Simulation summary

compound; case; theory; remark; result
indium gallium oxide (amorphous, 1 In per 1 Ga); "O atom (bonded to 1 In and 2 Ga; 3.54 Å from the defect) at an O vacancy (charge 0; the missing O was bonded to 2 In and 1 Ga; nearest metals In at 1.8 Å, In at 2.3 Å, Ga at 3.0 Å, Ga at 3.1 Å and Ga at 3.3 Å)"; LAK on r²SCAN geometries; "such values missed their lab check; a learned potential made the glass"; ¹⁷O quadrupole coupling C_Q (eQV_zz/h) 5.63 MHz
amorphous InGaZnO4; "O atom (bonded to 1 In, 1 Ga and 1 Zn; 2.88 Å from the defect) at an O vacancy holding one H (charge +1; as H on metal; the missing O was bonded to 2 In, 1 Ga and 1 Zn; nearest metals Ga at 2.0 Å, In at 2.3 Å, Zn at 2.3 Å, In at 2.4 Å and Zn at 3.3 Å)"; r2SCAN meta-GGA; "such values missed their lab check; a learned potential made the glass"; "¹⁷O quadrupole coupling C_Q (eQV_zz/h) 4.18 MHz; ηQ 0.36"